Pd$_2$TeCl$_2$ [C2/c] by HSE → computed E$_g$ 1.26 eV